Compound & Space group & Theory & Result & experiment \\
\hline
thallium metaphosphate & P2$_{1}$2$_{1}$2$_{1}$ & DFT (r2SCAN) & density 5.80 g/cm³; energy above competing phases -102 meV/atom; cohesive energy 4.79 eV/atom & - \\
MgV6O15 & Cm & DFT (r2SCAN) & density 3.55 g/cm³; energy above competing phases 52 meV/atom; cohesive energy 5.84 eV/atom; states at Fermi level 0.13 per eV per atom & - \\
niobium iridium silicide (Nb$_{6}$IrSi) & P$\bar{4}$m2 & DFT (r2SCAN) & density 9.60 g/cm³; energy above competing phases 40 meV/atom; cohesive energy 6.75 eV/atom; states at Fermi level 0.79 per eV per atom & - \\
W-Os-Ir compound WOs$_{2}$Ir & Cmcm & DFT (r2SCAN) & density 21.76 g/cm³; energy above competing phases -21 meV/atom; cohesive energy 8.05 eV/atom; states at Fermi level 0.44 per eV per atom & - \\
rhodium vanadate & P4$_{3}$ & DFT (r2SCAN) & density 5.85 g/cm³; energy above competing phases 16 meV/atom; cohesive energy 5.40 eV/atom & - \\
Ba-Ag compound BaAg$_{9}$ & C2/m & DFT (PBEsol) & density 8.60 g/cm³; energy above competing phases 80 meV/atom; states at Fermi level 0.27 per eV per atom & - \\
Cu$_{3}$BSe$_{4}$ & I$\bar{4}$2m & hybrid DFT (HSE06) & density 5.73 g/cm³ & - \\
CuZnTiO4 & Imma & r2SCAN+U & density 5.30 g/cm³; energy above competing phases 27 meV/atom & - \\
RbMn4O8 & C2/m & DFT (r2SCAN) & density 3.67 g/cm³; energy above competing phases 29 meV/atom; cohesive energy 4.85 eV/atom & - \\
PrNi$_{2}$B$_{2}$C & I4/mmm & DFT (r2SCAN) & density 7.08 g/cm³; energy above competing phases -19 meV/atom; states at Fermi level 0.35 per eV per atom & - \\
phosphorus oxynitride & I4$_{1}$/a & DFT (r2SCAN) & density 2.13 g/cm³; energy above competing phases 12 meV/atom; cohesive energy 4.94 eV/atom & - \\
scandium nickel borocarbide & I4/mmm & DFT (r2SCAN) & density 5.43 g/cm³; energy above competing phases -4 meV/atom; cohesive energy 6.09 eV/atom; states at Fermi level 0.54 per eV per atom & - \\
thorium ruthenium carbide (ThRu$_{3}$C) & Pm$\bar{3}$m & r2SCAN+rVV10 & density 12.29 g/cm³; energy above competing phases -47 meV/atom; cohesive energy 7.14 eV/atom; states at Fermi level 0.37 per eV per atom & - \\
lanthanum copper phosphide (LaCu$_{4}$P$_{3}$) & P4/nmm & DFT (r2SCAN) & density 6.56 g/cm³; energy above competing phases 11 meV/atom; cohesive energy 4.27 eV/atom; states at Fermi level 0.14 per eV per atom & - \\
Rh$_{3}$Ge$_{2}$Sb & P6/mmm & vdW-DF-cx & density 9.35 g/cm³; energy above competing phases 166 meV/atom; states at Fermi level 0.43 per eV per atom & - \\
magnesium iron rhodium oxide (MgFeRhO$_{4}$) & Imma & r2SCAN+U & density 5.49 g/cm³; energy above competing phases -11 meV/atom & - \\
tungsten iron boride (W$_{2}$FeB$_{2}$) & Immm & DFT (r2SCAN) & density 14.30 g/cm³; energy above competing phases 16 meV/atom; cohesive energy 6.96 eV/atom; states at Fermi level 0.41 per eV per atom & - \\
Os$_{2}$O$_{3}$Br$_{4}$ & Pmmm & vdW-DF-cx & density 6.72 g/cm³; energy above competing phases 5 meV/atom; states at Fermi level 0.67 per eV per atom & - \\
La-Co-Sn compound LaCoSn & P4/nmm & DFT (r2SCAN) & density 7.05 g/cm³; energy above competing phases 97 meV/atom; cohesive energy 4.49 eV/atom; states at Fermi level 0.43 per eV per atom & - \\
Na-Ca-Y-Ir compound NaCa$_{3}$Y$_{4}$Ir$_{16}$ & P$\bar{4}$3m & DFT (r2SCAN) & density 13.99 g/cm³; energy above competing phases -1 meV/atom; cohesive energy 6.38 eV/atom; states at Fermi level 0.87 per eV per atom & - \\
LiAuSe & P4/nmm & r2SCAN+D4 & density 8.24 g/cm³; energy above competing phases 265 meV/atom; states at Fermi level 0.00 per eV per atom & - \\
Sr2AuSi3 & P6/mmm & DFT (r2SCAN) & density 5.36 g/cm³; energy above competing phases 8 meV/atom; cohesive energy 4.19 eV/atom; states at Fermi level 0.24 per eV per atom & - \\
SnAsP & Pbam & r2SCAN+rVV10 & density 4.93 g/cm³; energy above competing phases 51 meV/atom; cohesive energy 3.37 eV/atom & - \\
LaFe$_{6}$Pd$_{2}$TlSb$_{24}$ & P2 & DFT (PBEsol) & density 8.30 g/cm³; energy above competing phases -10 meV/atom & - \\
Mo$_{4}$Si$_{2}$P$_{7}$ & R3m & optB88-vdW & density 4.99 g/cm³; energy above competing phases 27 meV/atom; states at Fermi level 0.28 per eV per atom & - \\
Hg$_{4}$ZnAs$_{2}$I$_{4}$ & I$\bar{4}$ & r2SCAN+rVV10 & density 6.74 g/cm³; energy above competing phases -13 meV/atom; cohesive energy 1.83 eV/atom & - \\
Fe-Ni-Cu compound Fe$_{2}$Ni$_{3}$Cu & Cmmm & DFT (r2SCAN) & density 8.74 g/cm³; energy above competing phases 74 meV/atom; cohesive energy 4.54 eV/atom; states at Fermi level 0.99 per eV per atom & - \\
ZnSnSbP & Cc & r2SCAN+rVV10 & density 5.31 g/cm³; energy above competing phases 24 meV/atom; cohesive energy 3.02 eV/atom & - \\
nickel gallium germanide (Ni$_{3}$Ga$_{5}$Ge) & P3m1 & DFT (r2SCAN) & density 7.43 g/cm³; energy above competing phases 52 meV/atom; cohesive energy 3.87 eV/atom; states at Fermi level 0.36 per eV per atom & - \\
Sr2Sn & Pnma & DFT (r2SCAN) & density 4.25 g/cm³; energy above competing phases -65 meV/atom; cohesive energy 3.04 eV/atom & density 4.29 g/cm³ (NiSiTi type, X-ray diffraction) \\
Bi$_{2}$Se$_{2}$Cl$_{7}$ & P4/n & r2SCAN+D4 & density 4.70 g/cm³; energy above competing phases -6 meV/atom & - \\
hafnium nitride & P6$_{3}$/mmc & DFT (r2SCAN) & density 13.75 g/cm³; cohesive energy 7.49 eV/atom; states at Fermi level 0.099 per eV per atom & HfN (Fm-3m): density 13.8 g/cm³, cohesive energy 371 kcal/mol \\